Simulation summary

crystal  system  theory  remark  result
gaseous TiF(NH2)⁻  doublet, anion of: amidofluorotitanium  PBE0-D3(BJ)//ωB97X-D3(BJ)  -  ΔE_elec (quartet − doublet) 0.20 eV
hydroxylated tetragonal SrTiO3(001), SrO-ended, with 3.3 OH that bridge two Sr and 3.3 lattice OH per nm²  etch step *Sr + *OH + HCl(g) + H2O(g) → *Sr-Cl + H2O(g) + H2O(g) (HCl turning OH into H2O, with H2O as the proton's relay, with its Cl going to Sr), 1.21 nm² supercell  r²SCAN+rVV10  the surface is metastable, as it has a lower form  bond distance of the new Sr–Cl bond in the final state 2.99 angstrom
baddeleyite (ZrO2)  Ni_i, at the global minimum of its migration energy profile  r2SCAN  not checked against measurements  lowest principal elastic dipole moment at charge 0 (positive sign: defect expands the lattice) 3.9 eV; second-largest principal component of the elastic dipole tensor for charge state 0 (positive if the defect expands the lattice) 5.1 eV; largest principal value of the elastic dipole tensor in charge state 0 (positive for lattice expansion) 12.5 eV
amorphous SiO2 film surface with an areal OH density of 4.1/nm²  reaction OH* + triazole → C2H2N3* + H2O (triazole = 1,2,4-triazole), surface cell area 1.45 nm²  ωB97M-V//r²SCAN+rVV10 with a CCSD(T) cluster correction  not checked against measurements; one patch of a glass that a learned potential made; the slab has a lower form  energy change of reaction from isolated reactants to adsorbed products -0.24 eV; overall reaction energy, separated reactants to separated products 0.42 eV; byproduct desorption energy, E_des 0.66 eV
wurtzite GaN co-doped with Li (4.17% of cation sites) and P (4.17% of cation sites)  zero stress, one Ga44Li2P2N48 special quasirandom structure (SQS)  r²SCAN+rVV10  not checked against measurements  longitudinal bulk acoustic wave velocity along the c axis, open circuit 8.12 km/s
clean (110) surface of RuAl  surface Ru atom (bonded to 6 Al and 4 Ru, and to Br of the adsorbate; 0.1 Å above the adsorbate-free surface's top heavy atom; one of 4 alike) beside intact adsorbed TiBr4, coverage = 1.00/nm2  PBEsol ΔSCF on r²SCAN+rVV10 geometries  its lab check passed, but had no case like this; partly dissociated, with a bond stretched by over 18%; its calibration, in a metal, may not carry over; at best metastable, as a reacted form is lower  Ru 3d5/2 XPS peak position on a Fermi-referenced binding-energy scale calibrated with one measured line 278.67 eV
reaction GeH(GeH3)F-GeH3 + HF2⁻ (Ge-Ge cleavage, aqueous, Ge cluster model)  3 additional explicit water molecules, 1 M etchant, direct pathway without an adduct, not the lowest path found  r²SCAN-D4/SMD//B3LYP-D4  this method missed its lab check; rough, as a constrained structure stands in for a saddle; ωB97M-V's barriers for Ge and SiGe are far above those from measured etch rates  overall free-energy barrier ΔG‡ (25 °C, largest climb from the reactants or any earlier minimum) 139.5 kJ/mol
InGaZnO4 in the amorphous state  Ga atom (neighbours O at 1.82, 1.83, 1.98, 1.98 and 2.15 Å; nearest metal In at 3.03 Å; 2.52 Å from the defect) at interstitial H (charge +1; as a hydroxyl; nearest metals Ga at 2.5 Å, In at 2.7 Å, In at 2.8 Å, Ga at 3.1 Å and In at 3.1 Å)  r2SCAN  such values missed their lab check; a learned potential made the glass  ⁷¹Ga quadrupolar coupling constant C_Q -24.1 MHz; η (EFG) 0.13
In-Ga-Zn oxide (amorphous, 3:1:1 metal atomic ratio)  O atom (bonded to 2 In and 1 Zn at 1.92 to 2.10 Å), non-defective cell, melt-quench realization 4  LAK on r²SCAN geometries  such values missed their lab check; a learned potential made the glass  ¹⁷O QCC (C_Q) 3.98 MHz
gas-phase reaction CrF3 → CrF2 + F  -  ωB97M-V//PBE0-D3(BJ)  -  bond dissociation enthalpy (BDE) at 298 K 443.6 kJ/mol; ΔG (298 K, 1 bar) 403 kJ/mol; ΔG (500 K, 1 bar) 375 kJ/mol; ΔG (700 K, 1 bar) 347 kJ/mol
the aqueous cleavage of the Ge-O bond of GeH2(GeH3)-OH (a cluster model of germanium) by HF  3 further explicit waters, etchant at 1 mol/L, associative path  ωB97M-V/SMD//B3LYP-D4  this method missed its lab check  Gibbs free energy of the reactant complex relative to the separated reactants at 25 °C 16.7 kJ/mol; Gibbs free energy of the first transition state (Ge-F bond formation and 4 H transfers) relative to the separated reactants at 25 °C 65.6 kJ/mol; ΔG(INT) vs. separated reactants (adduct, 25 °C) 6.4 kJ/mol; Gibbs energy ΔG of the post-reactive complex relative to the reactants at infinite separation (25 °C) 5.4 kJ/mol
reaction AlH3I* + Cu* → AlH2I* + CuH* on Cu(111)  -  optB88-vdW//rev-vdW-DF2  the same calculation in rev-vdW-DF2 missed its lab check; a bond is so stretched that an adsorbate may be little more than its pieces  activation energy relative to the separately adsorbed reactants 0.17 eV
substitutional defect Ni_Te in an unsupported 2H-MoTe2 sheet one monolayer thick  -  r²SCAN+rVV10  such values missed their lab check  charge-state transition level (+/0) referenced to the VBM -0.14 eV; charge-state transition level (+/0) under the CBM 1.31 eV; (+1/0) charge transition level relative to the vacuum level -5.21 eV; charge-state transition level (0/-) referenced to the VBM 0.97 eV; charge-state transition level (0/-) under the CBM 0.20 eV; (0/-1) charge transition level relative to the vacuum level -4.10 eV
pristine Ru(0001)  reaction Hf(OtBu)4 → C16H35HfO4* + H* (by C-H scission; Hf(OtBu)4 = tetrakis(tert-butoxo)hafnium) at a full inhibitor layer of bis(dimethylamino)dimethylsilane (bound by SiMe2(NMe2)2 → SiC6H17N2* + ½ H2; 1.9 per nm²), surface cell area 1.57 nm²  r²SCAN+rVV10  the inhibitors move aside, over an unknown barrier  Bader charge on the reacting Ru atom in the transition state 0.08 e; Bader charge on the reacting C atom in the transition state -0.18 e; Bader charge on the reacting H atom in the transition state -0.07 e
dissociation of adsorbed CHNH into adsorbed HCN and H on Si/Ti-terminated C54 TiSi2(131) (a < b < c setting)  -  rev-vdW-DF2  -  N-H bond length in the transition state (breaking bond) 1.47 angstrom; rigid-slab imaginary frequency at the first-order saddle point, given as a positive number 1235 cm^-1; transition-state net Bader charge of the adsorbate -1.88 e; ΔE_ZPE‡ for the forward reaction -0.19 eV
Mo(110) surface with a 1/2 ML (2×1) oxygen overlayer in threefold sites  surface Mo atom (bonded to O and 10 Mo, and to N of the adsorbate; 1.0 Å below the adsorbate-free surface's top heavy atom; one of 2 alike) beside intact adsorbed ZrCp(NMe2)3, coverage = 0.89/nm2  r²SCAN on r²SCAN+rVV10 geometries  at best metastable, as a reacted form is lower  Q_Bader of Mo (ground state) 0.46 e; q_Bader(Mo) with the core hole (hole charge included) 0.03 e; CLS_max − CLS_min for Mo 3d5/2 over like atoms (initial state) 0.10 eV